| compound | symmetry | method | density of states within about 0.4 eV of the Fermi level [states/eV per atom] |
|---|---|---|---|
| Ir2 Zr1 | #141 | HISS | 0.409 |